PBE0@PBE run on Ge1 Mg2 O6 Sn1 (R3) finished: calculated bandgap = 5.68 eV